Calculated properties

Within LAK on r²SCAN geometries, an In atom (neighbours O at 2.06, 2.07, 2.10, 2.13 and 2.24 Å; nearest metal Zn at 3.20 Å; 5.04 Å from the defect) at an O vacancy (charge +1; the missing O was bonded to 2 Ga and 1 Zn; nearest metals Ga at 1.7 Å, Zn at 2.6 Å, Zn at 3.1 Å, Ga at 3.2 Å and Zn at 3.5 Å) in amorphous In-Ga-Zn-O (In:Ga:Zn = 1:3:6) (remark: a learned potential made the glass; this form is never the stable one in HSE06) is found to have a s-channel spin population in the atom's projector augmented-wave sphere of 0.008 electrons, a p-orbital spin population in the atom's PAW sphere of 0.004 electrons and a d contribution to the atomic spin moment inside the PAW sphere of 0.001 electrons.
Within DD-r²SCAN, the O self-interstitial complexed with a Si atom occupying a Ga lattice site in InGaZnO₄ (space group P2/m) (ordered cation distribution, stable (not metastable) configuration for each charge state) (remark: the pair may not be bound; the supercell may bias an open shell's anisotropy; not checked against measurements) is found to have a strain derivative of the defect formation energy, dE_f/dε, for biaxial tension in the (001) plane, q = +2, EF at the VBM of 176 meV/% and a strain coefficient of the formation energy for uniaxial stress along [100], tension positive, charge state q = +2, EF = VBM of 10 meV/%.
Within r²SCAN-D4//PBE0-D3(BJ), the gas-phase reaction Zr(MeCp)2Me(OMe) + H2O → Zr(MeCp)2(OH)(OMe) + CH4 (remark: not checked against measurements) is found to have a reaction enthalpy at 298 K of -152.6 kJ mol⁻¹.
Si–H bond cleavage in Si(SiH₃)₂F-H (Si cluster model) by H2O in aqueous solution (associative pathway in pure water, 3 extra explicit H2O) was studied in PBE0-D3(BJ)/SMD//B3LYP-D4 (remark: this method missed its lab check; in ωB97M-V/SMD it lies below a neighboring minimum, so is no barrier from that side), where its free energy of activation from the separated reactants to the first transition state at 25 °C (Si–O bond formation with 2 hydrogen transfers) equals 60.6 kJ mol⁻¹.
Within DFT (LDA), perovskite CaTiO₃ with 1 N_O and 1 F_O substitutions in 8 formula units (stress-free P1 cell, most stable ordering found, pseudocubic frame with a ≤ b ≤ c, single-domain state at 0 K, strain held fixed) (remark: the same calculation in r2SCAN+rVV10 missed its lab check; functionals disagree on how polar it is; r2SCAN+rVV10 overestimates undoped CaTiO3's permittivity) is found to have a lowest principal value of the static dielectric constant κ of 92.7, an intermediate principal component of the diagonalized static dielectric tensor of 114 and a largest eigenvalue of the static dielectric tensor of 398.
Within DD-r²SCAN, a H interstitial defect complexed with a C atom occupying a Si lattice site in β-Si₃N₄ (space group P6₃/m) (net magnetization 1 μB (q = -2), 0 μB (q = -3), metastable geometry for q = -3) (remark: it has rearranged away from the named sites; one charge is never the lowest (negative U)) is found to have a generalized coordinate change ΔQ, charge states -2/-3 of 2.21 amu^½ Å and a ΔR_max between charge states -2 and -3 of 0.32 angstrom.
Within PBE0-D3(BJ), the gas-phase reaction AlH3(NMe3) + HF → AlH2F(NMe3) + H2 is found to have a magnitude of the imaginary vibrational frequency at the first-order saddle point of 571 cm⁻¹, an internuclear distance of the partially broken F-H bond in the activated complex of 1.099 angstrom, an internuclear distance of the partially broken Al-H bond in the activated complex of 1.768 angstrom, a forming H-H bond length in the transition state of 1.091 angstrom and an Al···F separation in the TS structure for the nascent bond of 2.020 angstrom.
Within ωB97M-V//ωB97X-D3(BJ), the product complex for the gas-phase ligand-exchange reaction RhF₆ + Al(CH₃)₂Cl → RhClF₅ + Al(CH₃)₂F (on the quartet potential energy surface) (remark: not checked against measurements) is found to have a ΔH(298 K) relative to separated reactants of -465.9 kJ mol⁻¹.
atomic F on the Cl-terminated Ge(111) surface, with every outermost Ge atom capped by one Cl (surface concentration 0.80E14 cm-2) was studied in r²SCAN+rVV10 (remark: the gap nearly closes, so it's sensitive to the cell and method), where its deformation energy of the substrate equals 1.19 eV, its interaction term of the adsorption energy, with adsorbate and surface in their deformed geometries equals -3.79 eV, its E_ads,nl (nonlocal dispersion part of the adsorption energy) equals -0.11 eV, its adsorption-induced change in zero-point energy equals 0.06 eV and its highest harmonic vibrational frequency of the adsorbate equals 553 cm⁻¹.
the product complex for the gas-phase ligand-exchange reaction MoOF₄ + AlI₃ → MoOF₃I + AlFI₂ (singlet spin state) was studied in ωB97X-V, where its r(F–Al) for the extra bond linking the two reactants equals 1.81 angstrom, its F-Al MBO (additional reactant–reactant bond) equals 0.59 and its Hirshfeld charge of the first reactant fragment equals -0.07 e.
A C atom (in C4H10O3P; bonded to 2 H, C and P) of reacted BuPO3H2 (split into C4H10O3P (on Si) and H (on O)) on dehydrated a-SiO₂ (strained, exposed Si sites, 1.4 free OH nm⁻²) (areal coverage of 0.69 per square nanometer) was studied in HSE06 ΔSCF on r²SCAN+rVV10 geometries (remark: not checked against measurements; one small patch, and a learned potential made the glass; the surface is metastable, as it has a lower form; other products may be lower), where its core-level C 1s binding-energy shift (relative to C bonded to 2 H, C and P in gaseous BuPO3H2) equals 0.26 eV.
gaseous Zn(CH2SiMe3)Cl⁺ (doublet, cation of: chloro(trimethylsilylmethyl)zinc) was studied in ωB97X-D3(BJ), where its Zn partial atomic charge (Hirshfeld) equals 0.62 e, its Hirshfeld charge on the trimethylsilylmethyl ligand equals 0.58 e, its Cl partial atomic charge (Hirshfeld) equals -0.20 e, its Hirshfeld spin population on the Zn atom equals 0.12, its Hirshfeld spin population on the trimethylsilylmethyl ligand equals 0.85 and its Hirshfeld spin population on the Cl atom equals 0.03.
Within B3LYP-D4/C-PCM, the aqueous cleavage of the Si-Cl bond of Si(OH)3-Cl by OH⁻ (3 further explicit waters, etchant at 1 mol/L, direct path with no adduct) (remark: this method missed its lab check) is found to have a Gibbs free energy at 25 °C of the upper point relative to the lower point (points taken from the ωB97M-V barrier) of 55.0 kJ mol⁻¹.
A freestanding 3.05-nm-thick (10-10)-oriented thin film of Ru (space group P6₃/mmc) (26 atomic layers thick, both Ru surface layers 0.78 Å above the subsurface layer as cut, current in the [0001] direction at 300 K) was studied in RPBE on rescaled r²SCAN geometries (remark: not checked against measurements; functionals differ widely on its moments), where its ballistic conductance per unit width equals 46.1 G₀/nm, its ballistic electrical conductance divided by cross-section area equals 1.16 ×10¹⁵ S/m², its area-normalized ballistic conductance relative to bulk equals 0.703, its electrical conductivity normalized to the bulk value for the same constant relaxation time equals 0.503 and its ratio of majority-spin to total ballistic conductance equals 51 %.
the gas-phase dissociation AlMe(nBu)⁺ → Al(nBu)⁺ + CH3 was studied in ωB97M-V//ωB97X-D3(BJ) (remark: not checked against measurements), where its dissociation energy (T = 0 K) equals 3.51 eV.
Within r²SCAN-D4//PBE0-D3(BJ), the gas-phase reaction ScCp2(hmds) → ScCp2 + hmds (hmds: bis(trimethylsilyl)amido) (remark: not checked against measurements) is found to have a bond dissociation enthalpy, ΔH_298 of 394.7 kJ mol⁻¹.
gaseous GeMe3(StBu) (name: (tert-butanethiolato)trimethylgermane) was studied in r²SCAN-D4//ωB97X-D3(BJ) (remark: not checked against measurements; the ion is at best metastable), where its electron affinity E(optimized neutral) − E(optimized anion) equals -0.44 eV and its vertical photodetachment energy of the anion equals 1.17 eV.
the reaction cyclo[CH(CH₂CH₃)CH₂CH₂CH₂CH₂]* → cyclo[C(CH₂CH₃)CH₂CH₂CH₂CH₂]* + H* on Al-terminated RuAl(100) was studied in harmonic transition-state theory on r²SCAN+rVV10//rev-vdW-DF2 (remark: the same calculation in rev-vdW-DF2 missed its lab check on barriers), where its log10(kf/s⁻¹) at 200 °C equals -4.0, its log10(kf/s⁻¹) at 300 °C equals -1.2, its log10(kf/s⁻¹) at 400 °C equals 0.8, its base-10 logarithm of the per-site reverse rate constant in s⁻¹ at 300 °C and unit coverages equals 2.9 and its base-10 logarithm of the reactive sticking coefficient at 300 °C equals -13.1.
The reaction BH3(g) → BH2* + H* (dissociative adsorption) at two neighbouring top atoms (bare C and bare C) on otherwise H-covered 4H-SiC(000-1) (0.98 nm² cell) was studied in RPBE//r²SCAN+rVV10 (remark: not checked against measurements), where its adsorption energy before reaction (negative if bound) equals -1.09 eV and its E_rxn (product vs. separated reactants) equals -4.09 eV.
The etch reaction NiF2(s) + 2 HCl(g) → NiCl2(g) + 2 HF(g) of NiF₂ (bulk) (space group P42/mnm) was studied in rev-vdW-DF2//r²SCAN+rVV10 (remark: only r2SCAN+rVV10 has a lab check's verdict), where its total reaction energy per atom removed equals 1.32 eV.
Within DFT-HSE06, Li hopping between interstitial positions in monoclinic ZrO₂ (path: the lowest for long-range travel within one plane, charge +1) (remark: a rival form or path lies close; not checked against measurements) is found to have a lowest principal value of the elastic dipole difference, saddle point minus orientation-averaged ground state (positive = expansive) of -4.7 eV, a middle eigenvalue of ΔP = P_saddle − ⟨P_ground state⟩, with ⟨ ⟩ the average over orientations (positive for lattice expansion) of 6.9 eV and a largest principal value of the saddle-point elastic dipole tensor relative to the orientationally averaged ground-state dipole tensor (positive for lattice expansion) of 10.5 eV.
Within rev-vdW-DF2//r²SCAN+rVV10, a neutral Ga atom on Si's site in clean Si(001)-2×1 treated in a periodic cell of four dimers (1.18 nm² slab cell) (remark: r2SCAN+rVV10 missed its lab check; may include the trapping of the dopant's carrier) is found to have a segregation energy from the ninth to the sixth atomic layer, negative if favourable of -0.02 eV.
Within LC-ωPBE-D3(BJ)/SMD//B3LYP-D4, the aqueous cleavage of the Si-N bond of Si(NH2)(OH)2-NHSiH3 (a cluster model of silicon nitride) by H3PO4 (3 further explicit waters, etchant at 1 mol/L, associative path) (remark: this method missed its lab check) is found to have a Gibbs free energy change from the separated reactants to the product complex at 25 °C of -28.1 kJ mol⁻¹.
Within rev-vdW-DF2//r²SCAN+rVV10, the etch step CH3F(g) → CH3 (on 1 O) + F (on 2 Zn) (CH3F breaking its C-F bond) on bare WZ ZnO (10-10) surface (periodic slab with a lateral area of 1.34 nm²) (remark: not checked against measurements) is found to have an E(TS) − E(adsorbed reactants) of 1.66 eV, an energy of the transition state with respect to the infinitely separated reactants of 1.18 eV and an energy barrier for the reverse reaction of 2.55 eV.
adsorbed AlCl₃ on Si(111):H with every surface Si site bearing one H (0.87 intact molecules per nm²) was studied in rev-vdW-DF2//r²SCAN+rVV10 (remark: not checked against measurements), where its adsorption energy E_ads, with ½ E(Al₂Cl₆) as the adsorbate reference equals 0.01 eV.
Within LAK on r²SCAN geometries, an O atom (bonded to 3 Ga; 2.68 Å from the defect) at interstitial H (charge +1; as a hydroxyl; nearest metals Ga at 2.4 Å, Ga at 2.5 Å, Ga at 2.7 Å, Ga at 3.1 Å and Ga at 3.3 Å) in amorphous Ga2O3 (remark: such values missed their lab check; a learned potential made the glass; includes a lasting rearrangement of the glass) is found to have a NQCC C_Q for ¹⁷O of 5.59 MHz.
Within transition-state theory on r²SCAN+rVV10, the reaction Ru(tmm)(CO)3 → Ru(tmm)(CO)2* + CO (Ru(tmm)(CO)3 = tricarbonyl(trimethylenemethane)ruthenium) at a full inhibitor layer of acetic acid (bound by AcOH + OH* → C2H3O2* + H2O; 4.1 per nm²) on a-MoO₃ surface (4.1 OH nm⁻²) representing the native oxide of molybdenum (at a gas pressure of 10 Pa, in a 1.46 nm² simulation cell) (remark: not checked against measurements; from a constrained structure, not a true saddle; one patch of a glass that a learned potential made; the reference layer relaxed to a lower form; with estimated vibrations) is found to have a log10 of the reactive uptake coefficient at 250 °C of -16.3.
Si in place of one Rh atom 1.8 Å below the Rh(100) surface was studied in BEEF-vdW on rescaled rev-vdW-DF2 geometries (remark: the same calculation in rev-vdW-DF2 missed its lab check on pure metals), where its E_sub (Si replacing Rh, solid Si and Rh as references) equals -1.44 eV and its segregation energy relative to the equivalent site 3.7 Å below the surface (negative if this site is favored) equals -0.34 eV.
Within RPBE//rev-vdW-DF2, bond scission in adsorbed C₂H₆ to give 2 CH₃* on the Al/Rh-terminated surface of RhAl(110) (remark: the reactant is unbound in this method, so this means little) is found to have an activation barrier relative to the adsorbed reactant of 2.78 eV.
C₆H₆ on Si-terminated C54 TiSi₂(111) with 17.6 preadsorbed Si atoms per nm² (simulation cell of 1.82 nm² in the surface plane) was studied in rev-vdW-DF2 (remark: the layer is metastable), where its length of the C–C bond in the adsorbed state equals 1.40 angstrom.
layered hexagonal (held flat) AlN with Ca on 16.7% of the cation sites and Ta on 8.33% of the cation sites (stress-free, one quasi-random Al36Ca8Ta4N48 cell) was studied in r²SCAN+rVV10, where its V/N_cation equals 22.09 Å3 and its axial ratio c/a equals 1.242.
Within B2GP-PLYP-D3(BJ)//ωB97X-D3(BJ), the gas-phase dissociative ionization e⁻ + ZrCl3(OEt) → ZrCl2(OEt)⁺ + Cl + 2 e⁻ (remark: not checked against measurements) is found to have a 0 K thermochemical threshold energy of 12.06 eV.